OFR2 run on GeSi5 in Pm, As substituting for Ge, 1 in 8 (remark: doubtful: it includes the strain energy of another functional's geometry) finished: substitution energy = 0.5 eV
PBEsol run on CaPdIn4 in P21/m finished: D(E) averaged from about 0.4 eV below to about 0.4 eV above EF = 0.358 states/eV per atom